Within r²SCAN, InN:S (P6₃mc) with [S] = 8.9×10²⁰ cm⁻³ (2.78% of N sites) (periodic neutral impurities, r2SCAN lattice of the undoped host, spin-orbit coupling neglected) (remark: not checked against measurements) is found to have a Fermi energy measured from the bottom of the conduction band in the dopant-free host with as many added electrons and a uniform neutralizing background of 1.585 eV. GaAlAs2:Si (P-4m2, [Si] = 3.4×10²⁰ cm⁻³, 3.12% of Ga sites) (neutral dopants arranged periodically in an ordered alloy, fixed undoped r2SCAN cell, without spin-orbit interaction) was studied in TASK on r2SCAN geometries (remark: not checked against measurements), where its E_F − E_C (rigid-band approximation, undoped host at the same electron concentration) equals 0.369 eV and its D(E_F) for rigid bands of the pure host at matched electron density equals 2.9e+21 per eV per cm³. Ta_Ti-doped cubic SrTiO3 (Pm-3m) at 3.7% Ti-site occupancy (6.2×10^20 cm^-3) (periodic neutral impurities, r2SCAN lattice of the undoped host, spin-orbit coupling neglected) was studied in r²SCAN (remark: not checked against measurements; forms that distort the whole host were lower), where its E_F − E_C (rigid-band approximation, undoped host at the same electron concentration) equals 0.112 eV and its D(E_F) for rigid bands of the pure host at matched electron density equals 9.3e+21 per eV per cm³. Within r²SCAN, Zn2SnO4 (P4122) with Ga on 12.5% of the Zn sites (3.1×10²¹ cm⁻³) (periodic array of neutral dopants, site beside 6 O, at the undoped r2SCAN lattice, site symmetry 2, no spin-orbit coupling) (remark: not checked against measurements; another form is close in energy, and other methods may prefer it) is found to have a Fermi level position above the CBM of 1.925 eV. AlAs (F-43m) with Si on 3.12% of the Al sites (6.8×10²⁰ cm⁻³) (periodic array of neutral dopants, at the undoped r2SCAN lattice, no spin-orbit coupling) was studied in LAK on r2SCAN geometries (remark: not checked against measurements), where its Fermi energy measured from the bottom of the conduction band in the dopant-free host with as many added electrons and a uniform neutralizing background equals 0.300 eV. Within TASK on r2SCAN geometries, α-Ga2O3:Hf (R-3c) with 1.56% of Ga replaced by Hf (6.5 × 10^20 cm^-3) (periodic neutral impurities, r2SCAN lattice of the undoped host, spin-orbit coupling neglected) (remark: not checked against measurements) is found to have an E_F − E_C (rigid-band approximation, undoped host at the same electron concentration) of 0.822 eV and a D(E_F) for rigid bands of the pure host at matched electron density of 1.4e+21 per eV per cm³. Within LAK on r2SCAN geometries, AlP (F-43m) with S replacing 1.56% of the P atoms (3.8×10²⁰ cm⁻³) (periodic neutral impurities, r2SCAN lattice of the undoped host, spin-orbit coupling neglected) (remark: not checked against measurements) is found to have an E_F − E_C (rigid-band approximation, undoped host at the same electron concentration) of 0.214 eV and a D(E_F) for rigid bands of the pure host at matched electron density of 2.9e+21 per eV per cm³. AlN:O (P6₃mc) with [O] = 6.7×10²⁰ cm⁻³ (1.39% of N sites) (periodic neutral impurities, r2SCAN lattice of the undoped host, spin-orbit coupling neglected) was studied in r²SCAN (remark: not checked against measurements; the Fermi level is uncertain; the sampled k-points may miss some valleys), where its Fermi level position above the CBM equals 0.726 eV. wurtzite-structure CdS (P6₃mc) with an In concentration of 1.2×10²¹ cm⁻³, i.e. 6.25% of the Cd replaced (periodic dopant array, charge state q = 0, cell fixed to the undoped r2SCAN+rVV10 lattice, no SOC) was studied in HSE06 on r2SCAN geometries (remark: not checked against measurements), where its Fermi energy measured from the bottom of the conduction band in the dopant-free host with as many added electrons and a uniform neutralizing background equals 1.424 eV. Within TASK on r2SCAN geometries, rutile GeO2 (P42/mnm) with Sb at 6.25% of the Ge positions and a dopant density of 2.2 × 10²¹ /cm³ (periodic neutral impurities, r2SCAN lattice of the undoped host, spin-orbit coupling neglected) (remark: not checked against measurements) is found to have a Fermi energy measured from the bottom of the conduction band in the dopant-free host with as many added electrons and a uniform neutralizing background of 1.501 eV. Within r²SCAN, InGaZnO4 (R3m) with W on 4% of the In sites (4.9×10²⁰ cm⁻³) (crystal with Ga and Zn in separate layers, periodic array of neutral dopants, at the undoped r2SCAN lattice, site symmetry 3m, no spin-orbit coupling) (remark: not checked against measurements; dopant states pin the Fermi level, so the carrier count is an estimate) is found to have a Fermi level position above the CBM of 0.677 eV. Within LAK on r2SCAN geometries, orthorhombic MgZnO2 (Pmc2₁) doped with Si at 3.12% of the Mg sites, i.e. 6.6×10²⁰ Si per cm³ (neutral dopants arranged periodically in an ordered alloy, fixed undoped r2SCAN cell, without spin-orbit interaction) (remark: not checked against measurements) is found to have a Fermi energy measured from the bottom of the conduction band in the dopant-free host with as many added electrons and a uniform neutralizing background of 1.087 eV.